DFT results

O-site N dopant in amorphous InGaZnO (In/Ga/Zn = 3/2/1), original local environment of the O site: 1 Ga at 1.91 Å, 2 In at 2.17 and 2.21 Å, 1 Zn at 2.24 Å by r²SCAN (remark: a learned potential made the glass; not checked against measurements, and a related check on crystals missed; a single hole may be bound too weakly; one site in one model) → charge-state transition level (+1/0) under the CBM 0.96 eV, charge-state transition level (0/−1) under the CBM 0.52 eV, charge-state transition level (+1/0) referenced to the VBM 0.38 eV, charge-state transition level (0/−1) referenced to the VBM 0.81 eV
amorphous SiO2 slab terminated with OH at an areal density of 4.1 nm⁻², etch step (*O)Si(OH)3 + HCOOH(g) → *OH + Si(OCHO)(OH)3(g) (HCOOH breaking the last Si-O back bond; once the site has reacted with 2 H2O), reacting Si initially has O nearest neighbors at 1.61, 1.61, 1.63 and 1.65 Å and loses its bond to the one at 1.63 Å, 1.45 nm² cell by rev-vdW-DF2//r2SCAN+rVV10 (remark: not checked against measurements; one patch of a glass that a learned potential made; one site of one small amorphous model; the surface is metastable, as it has a lower form) → E_ads = E(surface + reactant) − E(surface) − E(reactant) -0.89 eV, relative energy of the separated products (separated reactants = 0) 0.74 eV, ΔE (separated reactants → adsorbed products) -0.40 eV, desorption energy E_des of the volatile product 1.14 eV
H interstitial in amorphous In-Zn-O (In:Zn = 1:2), mean over 8 sites with 1 In and 1 Zn nearby by HSE06 (remark: a learned potential made the glass; not checked against measurements; in r2SCAN it would probably ionise first at some sites; a larger cell would probably lower r2SCAN's barrier at some sites) → ΔE‡ of the lowest-barrier H hop among metals, defect charge -1 0.54 eV
the gas-phase dissociative electron attachment e⁻ + SiF2(OiPr) → SiF(OiPr) + F⁻ by PBE0-D3(BJ)//ωB97X-D3(BJ) (remark: not checked against measurements) → 0 K thermochemical threshold energy 1.29 eV